First-principles data

formula; symmetry; case; functional; result
TaSi; P213; -; PBEsol; atomic volume 16 Å3/atom
AcCuTeO6; P312; +3.6% shear, axes [11-20] and [0001]; PBEsol; total magnetic moment per atom 0.2 μ_B/atom